Simulation summary

Sr5CaRu3H18 (I-4m2)
functional: r2SCAN meta-GGA
net magnetization: 0.00 μB/atom

hexagonal Mg4Y2C3Se (P6_3/mmc, #194)
functional: r2SCAN meta-GGA
net magnetization: 0.00 μB/atom

triclinic Ga5BaSi3 (P-1, #2)
functional: r2SCAN meta-GGA
net magnetization: 0.00 μB/atom

monoclinic Mg2OCN2 (C2/m, #12)
functional: r2SCAN+rVV10
net magnetization: 0.00 μB/atom